Ge1 Ni2 Si1 Yb1 in I4mm, tetragonal, applied [100]–[001] shear of +2.25% by PET-OMat-S (machine-learned potential) -> energy relative to the unstrained cell 1.598 meV/atom, shear stress 1.472 GPa
MoSeTe in R3m by rev-vdW-DF2 -> mean electron mass 0.62 m_e
tetragonal SiS2 in I-42d, tetragonal, -4.5% uniaxial deformation along [100] by SevenNet-l3i5 (machine-learned potential) -> energy relative to the unstrained cell 5.102 meV/atom, uniaxial stress, positive in tension -1.506 GPa
TaHf2NbGe4 in Pmmm by PW91 -> density of states within about 0.2 eV of the Fermi level 0.460 states/eV per atom
Ge1 S3 Sn4 Te2 in Cm, monoclinic by LDA (remark: doubtful: it includes the strain energy of another functional's geometry) -> energy of formation -0.43 eV/atom
InGaAl2N4 (indium gallium aluminum nitride) in I-42m, tetragonal, applied [100]–[001] shear of +2.25% by MACE-MPA-0 (machine-learned potential) -> energy relative to the unstrained cell 2.762 meV/atom, shear stress 3.259 GPa
C1 N1 Ru1 Ta1 in Pmm2, orthorhombic, at 4 GPa by PBE -> density of states within about 0.2 eV of the Fermi level 0.361 states/eV per atom, mean Fermi velocity 2.719 10⁵ m/s
Hf4CoIr3Sb4 (hafnium cobalt iridium antimonide) in P-43m, cubic, -3% uniaxial deformation along [111] by PBEsol -> mean electron mass 1.85 m_e